transition-state theory on rev-vdW-DF2//r²SCAN+rVV10 (no better than guessing on published processes) run on bare Mo(110) versus bare amorphous HfO2, initial uptake of MoO2Cl2 after the inhibitor (dimethylamino)trimethylsilane (100 Pa; a layer with a one-molecule gap in each cell wherever it stays, which leaves bare HfO2 with none), at 10 Pa precursor (remark: this method missed its lab check on sticking probabilities; first steps on ideal surfaces, not a film's selectivity; one patch of a glass that a learned potential made; the limits are for a further step that takes 1 s or no time; this approach missed its lab check on selectivity; uptake on Mo(110) may be too high; uptake on bare HfO2 may be too high) finished: lower limit of log10 of the uptake rate on Mo(110) over that on bare HfO2 (550 °C) = 0.0, upper limit of log10 of the uptake rate on Mo(110) over that on bare HfO2 (550 °C) = 3.3